Computed values

## Ga2NAs [P-4m2], lattice parameters set to Ga2NP values
DFT-PBEsol results
bulk modulus B0: 139 GPa